Computed values

hexagonal lanthanum oxide (P-3m1, trigonal), H-N pair (H_i–N_O), charge +1, spin 1/2, on the O site with 6 La at a mean 2.73 Å, about C1 symmetry, nucleus: La with 6 O at 2.30 to 2.78 Å and 1 N at 2.78 Å, 2.78 Å from the atom with the most spin; DFT-HSE06 (remark: this charge is never the stable one; the isotropic part lacks core polarization); A_iso(¹³⁹La): 14.5 MHz; anisotropic ¹³⁹La hyperfine coupling constant b (A∥ = a + 2b): 19.7 MHz